Computed values

interstitial H near the interface of nitrided SiO2 on Si(110), 5.1 Å into the amorphous SiO2 from interface 2, bonded to 1 O at charge +1, bonded to 1 Si at charge -1
functional: TASK
remark: one site in one model; its depth differs with its charge; the same calculation in HSE06 missed its lab check
effective Hubbard correlation energy U of the defect at charge 0: -1.67 eV

(CH3)3CNH2 adsorbed on Mo(110) precovered with 1.1 PhMe per nm², 1.75 nm² cell
functional: r²SCAN+rVV10//rev-vdW-DF2
remark: the same calculation in rev-vdW-DF2 missed its lab check on clean surfaces
ΔE_ads (negative for stable adsorption): -1.30 eV

Ge(110), with one H on each top Ge atom, etch step (*Ge)(*GeH)Ge(OH)2 + HF(g) → (*Ge)GeF(OH)2 + *GeH2 (HF breaking the Ge-Ge chain bond; once the site has reacted with 1 H2O), 1.36 nm² cell
functional: HSE06-D3(BJ)//r²SCAN+rVV10 with a ωB97M-V cluster correction
remark: not checked against measurements
energy change on adsorption of the intact reactant (negative if bound): -0.56 eV
reaction energy ΔE_r (product relative to isolated reactants): 0.22 eV

As4 Cl2 Cu4 La5 O4 (I4/mmm), r2SCAN structure
functional: HSE06 + Boltzmann transport with a constant mean free path
remark: not checked against measurements
three-axis average of the transverse orbital MR at a field-mean free path product of 100 T nm: 6.2 %
three-axis average of the transverse orbital MR at a field-mean free path product of 1000 T nm: 180 %
longitudinal orbital magnetoresistance Δρ/ρ at Bℓ = 100 T nm, averaged over three axes: 8.5 %
longitudinal orbital magnetoresistance Δρ/ρ at Bℓ = 1000 T nm, averaged over three axes: 33 %

Ta2AlC (P63/mmc), interstitial F, most stable site, F next to 3 Al and 2 Ta, F taken from F2 gas
functional: r²SCAN+rVV10 on rescaled r²SCAN geometries
remark: not checked against measurements
dissolution energy neglecting zero-point vibrations: -2.47 eV
ZPE-corrected solution energy (ZPE from r2SCAN): -2.46 eV

Al2 As1 Sb1 (P-4m2), Al-site Fe (Fe(Al)), an ordered alloy
functional: r²SCAN+rVV10 with HSE06 band edges
remark: this method missed its lab check
highest thermodynamically stable charge state: 0.00 e
lowest thermodynamically stable charge state: -1 e

the reaction Sc(Me-amd)Cp2* → Sc(Me-amd)(Cp)* + (Cp)* on Al/Sc-terminated Al3Sc(111) precovered with 15.3 Al per nm², 2.03 nm² cell, Me-amd: N,N'-dimethylacetamidinate
functional: harmonic transition-state theory on RPBE//rev-vdW-DF2
remark: the surface itself rearranges; the layer rearranges into a higher form than its reference, and a lower one may exist; the path may rise further; only an estimate, as no saddle converged; may be too fast, as any rise to the separated fragments isn't counted; the reactant is unbound in this method, so this means little
log10 k_f(200 °C) in s⁻¹: -4.2
log10 k_f(300 °C) in s⁻¹: -1.5
log10 k_f(400 °C) in s⁻¹: 0.5

added Rh atom in a-Ta2O5, charge +3, Fermi level at mid-gap, mean over cells' lowest sites
functional: PBEsol on r²SCAN geometries
remark: not checked against measurements; a learned potential made the glass
solution energy relative to bulk Rh: 1.64 eV
E_sol (ref. free Rh atom): -5.03 eV